indium zinc oxide (amorphous, 1 In per 5 Zn), Zn atom (bonded to 4 O; 3.43 Å from the defect) (the lower in coupling of 2 such) at an O vacancy holding two H (charge 0; as two H on metals; the missing O was bonded to 3 In; nearest metals In at 2.0 Å, In at 2.3 Å, In at 2.8 Å, Zn at 3.5 Å and Zn at 3.6 Å)
functional: LAK on r²SCAN geometries
remark: such values missed their lab check; a learned potential made the glass
zinc-67 quadrupolar coupling C_Q: 30.3 MHz

a-In–Ga–Zn–O with cation ratio In:Ga:Zn = 2:1:2, Zn atom (with a share of the trapped electrons; neighbours O at 2.02, 2.07 and 2.08 Å; nearest metal Zn at 2.51 Å; 1.6 Å from the defect) at an O vacancy (charge 0; the missing O was bonded to 2 In and 2 Zn; nearest metals Zn at 1.6 Å, Zn at 1.7 Å, In at 1.9 Å, In at 2.6 Å and Ga at 3.4 Å)
functional: HSE06 on r²SCAN geometries
remark: such values missed their lab check; a learned potential made the glass
zinc-67 quadrupolar coupling C_Q: 19.7 MHz
EFG asymmetry parameter η: 0.26

non-crystalline InGaZnO4 formed by cooling at 270 kelvin per picosecond, Zn atom (bonded to 4 O; 3.80 Å from the defect) at interstitial H (charge +1; as a hydroxyl; nearest metals Ga at 2.4 Å, In at 2.6 Å, In at 2.8 Å, Zn at 2.9 Å and Ga at 3.1 Å)
functional: HSE06 on r²SCAN geometries
remark: such values missed their lab check; a learned potential made the glass
zinc-67 quadrupolar coupling C_Q: 25.7 MHz

gallium zinc oxide (amorphous, 1 Ga per 2 Zn), Zn atom (bonded to 4 O; 3.74 Å from the defect) at interstitial H (charge -1; as a hydroxyl; nearest metals Ga at 2.3 Å, Ga at 2.5 Å, Ga at 2.6 Å, Zn at 3.1 Å and Zn at 3.1 Å)
functional: LAK on r²SCAN geometries
remark: such values missed their lab check; a learned potential made the glass; metals trap two of the electrons, and in HSE06 such forms are almost never as stable as charge +1
zinc-67 quadrupolar coupling C_Q: 14.4 MHz

a-In–Ga–Zn–O with cation ratio In:Ga:Zn = 1:1:2, Zn atom (bonded to 4 O at 1.91 to 2.06 Å), defect-free, melt-quenched sample 4
functional: r2SCAN
remark: such values missed their lab check; a learned potential made the glass
zinc-67 quadrupolar coupling C_Q: 14.8 MHz
EFG asymmetry parameter η: 0.74

a-In–Ga–Zn–O with cation ratio In:Ga:Zn = 1:3:6, Zn atom (bonded to 4 O; 3.31 Å from the defect) at an O vacancy (charge 0; the missing O was bonded to 2 Ga and 2 Zn; nearest metals Ga at 1.4 Å, Ga at 1.6 Å, Zn at 2.1 Å, Zn at 2.5 Å and Zn at 3.3 Å)
functional: HSE06 on r²SCAN geometries
remark: such values missed their lab check; a learned potential made the glass
zinc-67 quadrupolar coupling C_Q: -17.9 MHz

a-In–Ga–Zn–O with cation ratio In:Ga:Zn = 2:1:1, Zn atom (with a share of the trapped electrons; neighbours O at 1.93, 2.01 and 2.22 Å; nearest metal Ga at 2.37 Å; 4.56 Å from the defect) at an O vacancy holding one H (charge -1; as H on metal; the missing O was bonded to 3 In and 1 Ga; nearest metals In at 1.8 Å, In at 2.4 Å, Ga at 2.6 Å, In at 3.5 Å and In at 3.6 Å)
functional: r2SCAN
remark: such values missed their lab check; a learned potential made the glass; it may ionize in a larger cell; metals trap two of the electrons, and in HSE06 such forms are almost never as stable as charge +1; includes a lasting rearrangement of the glass; the sign means little, as η is near 1
zinc-67 quadrupolar coupling C_Q: 26.1 MHz
EFG asymmetry parameter η: 0.94

amorphous Ga-Zn oxide (Ga:Zn = 1:1), Zn atom (with a share of the trapped electrons; neighbours O at 1.94, 2.08 and 2.14 Å; nearest metal Zn at 2.49 Å; 3.65 Å from the defect) at interstitial H (charge -1; as a hydroxyl; nearest metals Zn at 2.5 Å, Ga at 2.6 Å, Zn at 2.6 Å, Zn at 2.6 Å and Zn at 2.6 Å)
functional: HSE06 on r²SCAN geometries
remark: such values missed their lab check; a learned potential made the glass; it may ionize in a larger cell; metals trap two of the electrons, and in HSE06 such forms are almost never as stable as charge +1; includes a lasting rearrangement of the glass
zinc-67 quadrupolar coupling C_Q: -21.0 MHz
EFG asymmetry parameter η: 0.68

gallium zinc oxide (amorphous, 1 Ga per 5 Zn), Zn atom (bonded to 4 O; 3.77 Å from the defect) (the lower in coupling of 2 such) at an O vacancy (charge 0; the missing O was bonded to 4 Zn; nearest metals Zn at 1.6 Å, Zn at 1.7 Å, Zn at 1.7 Å, Zn at 1.9 Å and Zn at 3.7 Å)
functional: r2SCAN
remark: such values missed their lab check; a learned potential made the glass
zinc-67 quadrupolar coupling C_Q: -34.4 MHz
EFG asymmetry parameter η: 0.81

a-In–Ga–Zn–O with cation ratio In:Ga:Zn = 4:2:3, Zn atom (bonded to 5 O; 3.15 Å from the defect) at an O vacancy (charge +2; the missing O was bonded to 1 In, 1 Ga and 1 Zn; nearest metals Zn at 2.0 Å, Ga at 2.5 Å, In at 2.5 Å, Zn at 3.2 Å and Ga at 3.6 Å)
functional: LAK on r²SCAN geometries
remark: such values missed their lab check; a learned potential made the glass
zinc-67 quadrupolar coupling C_Q: 8.0 MHz

a-In–Ga–Zn–O with cation ratio In:Ga:Zn = 3:1:2, Zn atom (bonded to 4 O at 1.96 to 2.02 Å), defect-free, melt-quenched sample 1
functional: r2SCAN
remark: such values missed their lab check; a learned potential made the glass
zinc-67 quadrupolar coupling C_Q: -7.7 MHz
EFG asymmetry parameter η: 0.59

indium zinc oxide (amorphous, 1 In per 1 Zn), Zn atom (bonded to 4 O at 1.93 to 1.98 Å) (the higher in coupling of 2 such), defect-free, melt-quenched sample 3
functional: HSE06 on r²SCAN geometries
remark: such values missed their lab check; a learned potential made the glass
zinc-67 quadrupolar coupling C_Q: 29.3 MHz

amorphous In-Ga-Zn oxide (In:Ga:Zn = 1:3:2), Zn atom (bonded to 4 O; 3.77 Å from the defect) (the lower in coupling of 2 such) at an O vacancy holding two H (charge 0; as two H on metals; the missing O was bonded to 2 Ga and 1 Zn; nearest metals Ga at 1.7 Å, Zn at 2.0 Å, Ga at 2.0 Å, Ga at 3.1 Å and In at 3.4 Å)
functional: LAK on r²SCAN geometries
remark: such values missed their lab check; a learned potential made the glass; the sign means little, as η is near 1
zinc-67 quadrupolar coupling C_Q: 17.3 MHz

indium zinc oxide (amorphous, 1 In per 3 Zn), Zn atom (bonded to 4 O; 3.45 Å from the defect) at an O vacancy (charge 0; the missing O was bonded to 1 In and 3 Zn; nearest metals Zn at 1.8 Å, Zn at 1.8 Å, Zn at 1.8 Å, In at 2.2 Å and Zn at 3.1 Å)
functional: LAK on r²SCAN geometries
remark: such values missed their lab check; a learned potential made the glass; includes a lasting rearrangement of the glass
zinc-67 quadrupolar coupling C_Q: -14.1 MHz

a-In–Ga–Zn–O with cation ratio In:Ga:Zn = 1:1:4, Zn atom (bonded to 4 O at 1.89 to 2.08 Å), defect-free, melt-quenched sample 4
functional: r2SCAN
remark: such values missed their lab check; a learned potential made the glass
zinc-67 quadrupolar coupling C_Q: -21.4 MHz
EFG asymmetry parameter η: 0.63

a-In–Ga–Zn–O with cation ratio In:Ga:Zn = 3:2:1, Zn atom (bonded to 4 O at 1.94 to 2.14 Å), defect-free, melt-quenched sample 1
functional: HSE06 on r²SCAN geometries
remark: such values missed their lab check; a learned potential made the glass
zinc-67 quadrupolar coupling C_Q: 30.8 MHz

amorphous In-Ga-Zn oxide (In:Ga:Zn = 5:1:6), Zn atom (bonded to 4 O; 2.11 Å from the defect) at an O vacancy (charge 0; the missing O was bonded to 2 In and 2 Zn; nearest metals In at 1.6 Å, Zn at 1.8 Å, Zn at 2.1 Å, In at 2.3 Å and Ga at 3.7 Å)
functional: LAK on r²SCAN geometries
remark: such values missed their lab check; a learned potential made the glass
zinc-67 quadrupolar coupling C_Q: -7.1 MHz

amorphous In-Ga-Zn oxide (In:Ga:Zn = 2:3:1), Zn atom (bonded to 4 O; 3.88 Å from the defect) at interstitial H (charge -1; as H on metal; nearest metals Ga at 1.5 Å, Ga at 1.9 Å, Ga at 3.1 Å, Ga at 3.6 Å and In at 3.8 Å)
functional: LAK on r²SCAN geometries
remark: such values missed their lab check; a learned potential made the glass; usually not the lowest form at this charge; includes a lasting rearrangement of the glass
zinc-67 quadrupolar coupling C_Q: 24.0 MHz